Task: estimate the vdW-DF result for C15 NaPt2 in Fd-3m (remark: doubtful).
Answer: average DOS within approximately ±0.2 eV of the Fermi level 0.413 states/eV per atom

Task: estimate the LDA result for orthorhombic TiVSi4 in F222, No. 22.
Answer: average DOS within approximately ±0.2 eV of the Fermi level 0.330 states/eV per atom

Task: estimate the r2SCAN result for tetragonal HfNi2Si2 in I4/mmm, No. 139 (+2% biaxial strain parallel to (001), zero out-of-plane strain).
Answer: average DOS within approximately ±0.2 eV of the Fermi level 0.480 states/eV per atom, strain energy per atom 12.36 meV atom⁻¹ and ⟨σ_∥⟩ (tension positive) 7.158 GPa

Q: What does LDA give for monoclinic PtReSe4 in P2/m, No. 10?
A: The average DOS within approximately ±0.2 eV of the Fermi level is 0.601 states/eV per atom.